Computed values

[r2SCAN molecular dynamics] bare Pt(111) slab, one impact of a neutral 4 eV Xe atom, θ_i = 45° from the normal, impact parameters b_1 = 1.71 Å and b_2 = 0.47 Å (both top-layer Pt), T_s = 0 K (remark: one trajectory, not a mean): end-of-run kinetic energy of the non-escaping atoms at t = 496 fs = 0.41 eV, increase in potential energy at the end of the 496 fs run = 0.56 eV, energy transferred to the surrounding solid, modelled by damping, over the full 496 fs trajectory = 0.36 eV